Computed values

With DFT-r2SCAN, we obtain for KLi2SbS4 (I-42m) (+4.5% shear strain between [110] and [001]) an average nearest-neighbour interatomic distance of 2.486 Å, a smallest first-neighbour distance of antimony of 2.337 Å and a maximum first-shell bond length around antimony of 2.349 Å.

With DFT-r2SCAN, we obtain for two-layer pseudowollastonite (CaSiO3) ((001) biaxial strain, ε∥ = +2%, ε⊥ = 0) an average nearest-neighbour interatomic distance of 1.753 Å, a smallest first-neighbour distance of oxygen of 1.591 Å and a maximum first-shell bond length around oxygen of 1.673 Å.

Calculations on Y3InO (Pm-3m) (constrained to the Y3AlO lattice) with DFT-r2SCAN yield an average nearest-neighbour interatomic distance of 2.555 Å and a ⟨dNN⟩ (In site, 12-fold coordination) of 3.337 Å.

With DFT-r2SCAN, we obtain for Zr5Mo (C2/m) ((001) biaxial strain, ε∥ = +2.4%, ε⊥ = 0) an average nearest-neighbour interatomic distance of 2.918 Å, a smallest first-neighbour distance of zirconium of 2.836 Å and a maximum first-shell bond length around zirconium of 3.692 Å.

With DFT-HSE06, we obtain for CdCu2SiS4 (Pmn2_1) (constrained to the MnCu2SiS4 lattice) an average nearest-neighbour interatomic distance of 2.217 Å and a ⟨dNN⟩ (Cd site, 4-fold coordination) of 2.526 Å.

Calculations on CaTiO3 (R-3) (constrained to the CaZrO3 lattice) with DFT-r2SCAN yield an average nearest-neighbour interatomic distance of 1.992 Å and a ⟨dNN⟩ (Ti site, 6-fold coordination) of 2.077 Å.

Calculations on LiSi2P3 (Imm2) ([001]–[100] shear strain: +2.25%) with DFT-HSE06 yield an average nearest-neighbour interatomic distance of 2.246 Å, a smallest first-neighbour distance of phosphorus of 2.190 Å and a maximum first-shell bond length around phosphorus of 2.459 Å.

Calculations on CsRbPb2STe2 (Cm) ([001]–[010] shear strain: +1.8%) with DFT-r2SCAN yield an average nearest-neighbour interatomic distance of 3.059 Å, a smallest first-neighbour distance of sulfur of 2.714 Å and a maximum first-shell bond length around sulfur of 2.718 Å.

With DFT-r2SCAN, we obtain for Hf4CN3 (P-3m1) (on the lattice of Nb4CN3) an average nearest-neighbour interatomic distance of 2.199 Å and a ⟨dNN⟩ (Hf site, 6-fold coordination) of 2.217 Å.

With DFT-r2SCAN, we obtain for LiTiRhPb (F-43m) (constrained to the LiZrRhPb lattice) an average nearest-neighbour interatomic distance of 2.825 Å and a ⟨dNN⟩ (Ti site, 8-fold coordination) of 2.825 Å.

With DFT-HSE06, we obtain for SrO3 (Aea2) (on the lattice of CaO3) an average nearest-neighbour interatomic distance of 1.663 Å and a ⟨dNN⟩ (Sr site, 12-fold coordination) of 2.659 Å.

With DFT-HSE06, we obtain for HgBeZn2S2Se2 (P2) ([001]–[010] shear strain: +1.5%) an average nearest-neighbour interatomic distance of 2.286 Å, a smallest first-neighbour distance of mercury of 2.533 Å and a maximum first-shell bond length around mercury of 2.605 Å.

With DFT-HSE06, we obtain for antifluorite K2Te (ε = +4.5% along [001], all other strain components zero) an average nearest-neighbour interatomic distance of 3.603 Å, a smallest first-neighbour distance of potassium of 3.603 Å and a maximum first-shell bond length around potassium of 3.603 Å.

Calculations on Hf3P4 (R-3m) (constrained to the Th3P4 lattice) with DFT-PBEsol yield an average nearest-neighbour interatomic distance of 2.751 Å and an average distance from the Hf site to its first coordination shell of 2.941 Å.

With DFT-r2SCAN, we obtain for LaScN2 (Cmmm) (constrained to the YScN2 lattice) an average nearest-neighbour interatomic distance of 2.206 Å and a ⟨dNN⟩ (La site, 6-fold coordination) of 2.423 Å.

Calculations on MgBeCd4Se2Te4 (C2) (ε = +2% along [010], all other strain components zero) with DFT-r2SCAN yield an average nearest-neighbour interatomic distance of 2.615 Å, a smallest first-neighbour distance of cadmium of 2.699 Å and a maximum first-shell bond length around cadmium of 2.841 Å.

Calculations on ZrGeO4 (C2/m) (on the lattice of TiGeO4) with DFT-HSE06 yield an average nearest-neighbour interatomic distance of 1.848 Å and a ⟨dNN⟩ (Zr site, 6-fold coordination) of 1.994 Å.

Calculations on Sr3Ga2SnSi (Imm2) (+2.25% shear strain between [001] and [100]) with DFT-r2SCAN yield an average nearest-neighbour interatomic distance of 2.874 Å, a smallest first-neighbour distance of tin of 2.657 Å and a maximum first-shell bond length around tin of 2.674 Å.

With DFT-r2SCAN, we obtain for CoPdAgIn (Pmmm) ([001]–[010] shear strain: +4.5%) an average nearest-neighbour interatomic distance of 2.785 Å, a smallest first-neighbour distance of silver of 2.785 Å and a maximum first-shell bond length around silver of 2.941 Å.

Calculations on AuCd5 (P-62m) (constrained to the AuAg5 lattice) with DFT-r2SCAN yield an average nearest-neighbour interatomic distance of 2.879 Å and a ⟨dNN⟩ (Cd site, 12-fold coordination) of 2.907 Å.

Calculations on GaBNAs (P-6m2) ((0001) biaxial strain, ε∥ = +1%, ε⊥ = 0) with r2SCAN+D3(BJ) yield an average nearest-neighbour interatomic distance of 1.910 Å, a smallest first-neighbour distance of boron of 1.910 Å and a maximum first-shell bond length around boron of 1.910 Å.

With DFT-r2SCAN, we obtain for AuCu2VSe4 (P-42m) (on the lattice of AgCu2VSe4) an average nearest-neighbour interatomic distance of 2.401 Å and a ⟨dNN⟩ (Au site, 4-fold coordination) of 2.600 Å.

Calculations on InAl5P6 (C222) (constrained to the InAl5As6 lattice) with DFT-r2SCAN yield an average nearest-neighbour interatomic distance of 2.472 Å and a ⟨dNN⟩ (P site, 4-fold coordination) of 2.488 Å.

With DFT-r2SCAN, we obtain for Zr2TiHfO8 (C222) (constrained to the Zr2TiGeO8 lattice) an average nearest-neighbour interatomic distance of 1.963 Å and a ⟨dNN⟩ (Hf site, 6-fold coordination) of 2.037 Å.

With DFT-r2SCAN, we obtain for GaAl4P2As3 (I-4m2) (ε = +1.5% along [110], all other strain components zero) an average nearest-neighbour interatomic distance of 2.428 Å, a smallest first-neighbour distance of gallium of 2.403 Å and a maximum first-shell bond length around gallium of 2.403 Å.

With DFT-HSE06, we obtain for Na3TeF (Pm-3m) ((001) biaxial strain, ε∥ = -2.4%, ε⊥ = 0) an average nearest-neighbour interatomic distance of 2.488 Å, a smallest first-neighbour distance of tellurium of 3.234 Å and a maximum first-shell bond length around tellurium of 3.274 Å.

Calculations on Si3CGe2 (I-4m2) (-3.6% uniaxial strain along [110], other dimensions held) with DFT-r2SCAN yield an average nearest-neighbour interatomic distance of 2.164 Å, a smallest first-neighbour distance of carbon of 2.032 Å and a maximum first-shell bond length around carbon of 2.032 Å.

Calculations on ScAlN2 (P4/mmm) (+3.6% biaxial strain in the (001) plane, other dimensions held) with DFT-r2SCAN yield an average nearest-neighbour interatomic distance of 2.162 Å, a smallest first-neighbour distance of aluminum of 2.162 Å and a maximum first-shell bond length around aluminum of 2.234 Å.

Calculations on Cs3Ag3As2 (R-3m) (constrained to the Cs3Ag3P2 lattice) with DFT-r2SCAN yield an average nearest-neighbour interatomic distance of 2.965 Å and a ⟨dNN⟩ (As site, 3-fold coordination) of 2.531 Å.

With DFT-r2SCAN, we obtain for Mo2PtB2 (Immm) (constrained to the Mo2CoB2 lattice) an average nearest-neighbour interatomic distance of 2.006 Å and a ⟨dNN⟩ (Pt site, 4-fold coordination) of 2.125 Å.

Calculations on ZrPd (P4/nmm) (constrained to the TaPd lattice) with DFT-r2SCAN yield an average nearest-neighbour interatomic distance of 2.682 Å and a ⟨dNN⟩ (Zr site, 14-fold coordination) of 2.992 Å.

Calculations on SrAcGaO4 (I4mm) (constrained to the SrAcAlO4 lattice) with DFT-r2SCAN yield an average nearest-neighbour interatomic distance of 2.139 Å and a ⟨dNN⟩ (Ga site, 5-fold coordination) of 1.918 Å.